Computed values

Q: What does DFT-LDA give for a neutral hydrogen interstitial (H_i) in phosphonium bromide (P4/nmm) (48-atom cell) (remark: doubtful: differences from other cells or methods may come from unequal k-meshes, smearings or other settings)?
A: The largest spin moment on one atom is 0.576 μB.

Q: What does r2SCANh give for Sc-site Hg in strontium scandium oxide (SrSc2O4) (Fd-3m, no. 227) (1 in 8)?
A: The computed widest gap near the Fermi level is 2.239 eV, the computed gap between filled and empty levels is 0.982 eV, the net spin moment of the cell is 1 μB and the largest spin moment on one atom is 0.218 μB.

Task: estimate the PET-MAD-S 1.6 (machine-learned potential) result for a neutral nitrogen-site vacancy (V_N) (site 1 of 5) in Ta3W2N5 (Amm2) (50-atom cell, from the pure elements).
Answer: defect formation energy 1.82 eV

Task: estimate the PET-OMat-S (machine-learned potential) result for a RbCrSe2(11-20) slab (R-3m) (7.6 Å film).
Answer: surface energy 0.34 J/m2

Task: estimate the r2SCAN meta-GGA result for Co6NiAgCu4 (Cm).
Answer: density of states within about 0.4 eV of the Fermi level 0.739 states/eV per atom, spin polarisation near the Fermi level -62.54 %, shear modulus (Hill average) 64.92 GPa, Young's modulus (Hill average) 172.6 GPa, largest spin moment on one atom 1.995 μB and energy of mixing from Co3AgCu2 and Co3NiCu2 in the Amm2 structure 15.50 meV/atom

Task: estimate the r2SCAN+SOC result for the (110) surface of CaAuBi (F-43m) (4.8 Å film).
Answer: surface energy 0.66 J/m2

Task: estimate the r2SCAN meta-GGA result for the (010) surface of IrAl3 (Pnma) (11.5 Å film) (remark: doubtful).
Answer: density of states within about 0.2 eV of the Fermi level 0.421 states/eV per atom

Task: estimate the HSE06+D3(BJ) result for phosphorus substituting for selenium (P_Se) (site 1 of 4) in 6R-tantalum(IV) selenide (R3m) (1 in 16) (remark: doubtful: the cells may differ in a second way, such as a distortion that only some of them made, so their differences needn't come from the stated change).
Answer: density of states within about 0.4 eV of the Fermi level 0.380 states/eV per atom